Computed values

Crystal  System  Theory  Remark  Isotropic ¹H hyperfine coupling [MHz]  Principal ¹H hyperfine value (smallest in size) [MHz]  Principal ¹H hyperfine value (middle in size) [MHz]  Principal ¹H hyperfine value (largest in size) [MHz]
amorphous 3:1:1 indium-gallium-zinc oxide  H atom (neighbours Ga at 1.58 Å (which has 3 O), In at 2.23 Å (4 O); nearest O at 2.29 and 2.47 Å) at an O vacancy with one H 3.0 Å away (charge 0; as H on metal; the missing O was bonded to 2 In, 1 Ga and 1 Zn; the metals nearest to the vacant site are In at 2.0 Å, In at 2.1 Å, In at 2.5 Å, Zn at 2.6 Å and Ga at 3.2 Å)  HSE06 on r2SCAN geometries  not checked against measurements; a learned potential made the glass; this form is never the stable one in HSE06  42.5  40.6  42.3  44.8